Computed values

Crystal; Symmetry; Case; Functional; Remark; Isotropic part of the ²⁹Si hyperfine tensor [MHz]; b(²⁹Si) (A∥ = a + 2b) [MHz]
diamond cubic Si; #227; complex of hydrogen at an interstitial site and iron at an interstitial site (H_i–Fe_i), charge 0, spin 3/2, about Cs symmetry, nucleus: Si with 1 H at 1.58 Å, 3 Si at 2.32 to 2.39 Å and 1 Fe at 2.39 Å, 2.39 Å from the atom with the most spin; PBEsol on HSE06 geometries; the isotropic part lacks core polarization; -6.10; -2.10